Calculated properties

We ran HISS on MoZrO4 in Cmmm and found that its largest on-site spin moment is 1.329 μB.

We ran HSE on Ca2MgNi2O6 in Amm2 and found that its largest on-site spin moment is 0.849 μB.

When CrS2 in Pa-3 is calculated with HSEsol, the largest on-site spin moment is 2.945 μB.

We ran rVV10 on a two-dimensional (2D) nanosheet of CrSeBr in Pmmn (1-layer slab) and found that its largest on-site spin moment is 2.960 μB, its magneto-crystalline anisotropy energy per atom (positive values indicate an easy axis) is -0.032 meV per atom, its MAE per unit area of the film (positive for easy axis) is -0.169 mJ/m² and its orbital moment of the most magnetic element is 0.001 μB.

We ran r²SCAN+rVV10 on In2CrTeO8 in Cmmm and found that its largest on-site spin moment is 1.826 μB.

When a neutral vacancy on the lead sublattice (V_Pb) in PbCdRb2 in Cmcm (32 atoms/cell) is calculated with HSE, the largest on-site spin moment is 0.000 μB.

When a slab cut parallel to the (110) plane of VTlCs2F6 (approximately 13 Å thick, with H on the outermost F sites) is calculated with GGA-PBEsol (remark: doubtful: the result may have an error that comes from the set-up or the analysis), the largest on-site spin moment is 1.722 μB.

We ran GGA-PBEsol on La2RhCo3As4 in P-4m2 (remark: doubtful: the k-mesh, or the interpolation on it, may be too coarse) and found that its largest on-site spin moment is 0.653 μB.

When SmOF in Pnma is calculated with HISS, the largest on-site spin moment is 4.872 μB.

We ran GGA-PBEsol on PdIrBaO6(11-20) surface in P312 (t_film = 7.8 Å) and found that its largest on-site spin moment is 0.457 μB.

When MnSe2O5(001) surface in C2/c (t_film = 10.2 Å) is calculated with r²SCAN, the largest on-site spin moment is 4.375 μB.

We ran LDA (VWN) on Co2CuSrF8(010) surface in Cmmm (t_film = 10.8 Å) and found that its largest on-site spin moment is 2.659 μB.